VMoO$_5$ (space group P4/n, tetragonal) by r2SCAN+U → shear modulus G 29 GPa, elastic modulus 65 GPa
MgPtS3 (space group R-3) by r2SCAN+rVV10 → shear modulus G 39 GPa, elastic modulus 104 GPa